{"compound": "I41/a CaMoO4(112) on R-3m Sb2Te3(0001), fit 2", "method": "r2SCAN+rVV10", "work of separation per unit area [J/m2]": 0.285, "minimum distance across the interface d_min [Å]": 2.93, "interfacial dipole energy [eV]": 0.146}
{"compound": "cubic AgSbF6(110)/cubic InSb(110)", "method": "r2SCAN+rVV10", "work of separation per unit area [J/m2]": 0.687, "minimum distance across the interface d_min [Å]": 2.36, "interfacial dipole energy [eV]": 1.87}
{"compound": "rock-salt MgO(100)/cubic LuNiSb(100), coincidence cell 4", "method": "r2SCAN+rVV10", "work of separation per unit area [J/m2]": 0.900, "minimum distance across the interface d_min [Å]": 1.93, "interfacial dipole energy [eV]": -0.768}
{"compound": "4H-CdBr2(0001)/orthorhombic BaCl2(001)", "method": "r2SCAN+rVV10", "work of separation per unit area [J/m2]": 0.195, "minimum distance across the interface d_min [Å]": 3.35, "interfacial dipole energy [eV]": -0.255}